First-principles data

AM05 run on (110) L10 FeNi surface (space group P4/mmm), 5.2 Å slab finished: work function = 4.4 eV
DFT (PBEsol) run on (010) orthorhombic Zr3CN2 surface (space group Immm), 6.9 Å slab finished: work function = 2.7 eV
DFT (PBEsol) run on TiFeSb, film, in (110) orientation,, approx. thickness 8 Å, Sc instead of the outermost Ti finished: work function = 3.7 eV
r2SCAN+rVV10 run on (001) orthorhombic V2Cl surface (space group C222), 23.0 Å slab finished: work function = 4.6 eV
DFT (PBE) run on (110) cubic TiSi surface (space group Fm-3m), 3.6 Å slab finished: work function = 4.6 eV
DFT (PBE) run on CoNiSi4 (space group C2/m), (100) surface, 6.2 Å film finished: work function = 5.0 eV
PBE+D4 run on CaAlSi, film, in (11-20) orientation,, thickness ≈ 10 Å, indices referred to the ordered cell, Sr substituted for the outermost Ca finished: work function = 3.9 eV
PBEsol+D3(BJ) run on (100) tetragonal MgGaN surface (space group P4/nmm), 7.9 Å slab finished: work function = 3.7 eV
DFT (PBE) run on PTaC2 (space group R3m), (11-20) surface, 12.1 Å film finished: work function = 3.6 eV
DFT (PBE) run on (100) C54-TiSi2 surface, 3.6 Å slab finished: work function = 3.9 eV [lab value: TiSi2 (Fddd): work function = 4.1 eV]
optB88-vdW run on (111) Cu3Au-type Pt3Zn surface, 6.7 Å slab finished: work function = 5.4 eV
DFT (PBE) run on (100) orthorhombic RuPtO4 surface (space group Cmmm), 12.9 Å slab finished: work function = 6.3 eV
DFT (PBEsol) run on (100) tetragonal YMnSi surface (space group P4/nmm), 3.9 Å slab finished: work function = 3.3 eV
DFT (PBEsol) run on (11-20) rhombohedral ordered Hf0.5Zr0.5Se2 surface (space group R-3m), 7.4 Å slab finished: work function = 4.8 eV
DFT (PBEsol) run on Nb2WRuN3 (space group Imm2), (100) surface, 4.2 Å film finished: work function = 3.6 eV
DFT (PBE) run on (11-20) rhombohedral RuCuAl4 surface (space group R-3m), 6.2 Å slab finished: work function = 4.3 eV
DFT (PBEsol) run on (10-10) hexagonal ZrN surface (space group P6_3/mmc), 5.5 Å slab finished: work function = 3.5 eV [lab value: ZrN (Fm-3m): work function = 3.9 eV]
DFT (PBE) run on (10-10) trigonal TaMoN2 surface (space group P-3m1), 9.9 Å slab finished: work function = 4.3 eV
vdW-DF run on trigonal NbS2 (space group P-3m1), 2D sheet, 1 monolayer finished: work function = 5.4 eV
DFT (PBE) run on VW2Ge2Si4 (space group Fmmm), (010) surface, 12.0 Å film finished: work function = 4.3 eV
DFT (PBEsol) run on SnO2, film, in (100) orientation,, approx. thickness 12 Å, Se instead of the outermost O finished: work function = 4.8 eV
DFT-LDA run on FeTaSe4 (space group Cm), sheet, 4 layers (remark: doubtful) finished: work function = 5.0 eV
DFT (PBE) run on Mg3Au, film, in (0001) orientation,, approx. thickness 13 Å, Ag instead of the outermost Mg finished: work function = 4.0 eV
DFT-LDA run on CuSe (space group P4/nmm), sheet, 1 layer finished: work function = 5.9 eV